Calculated properties

Mn2AuAl [Pmmm] (-0.75% biaxial strain in the (001) plane) was studied in DFT (LDA), where its magnetic moment equals 1.36 Bohr magnetons per atom.
Within LAK, cubic perovskite LiBaH<sub>3</sub> is found to have a V/N of 13.3 Å^3/atom.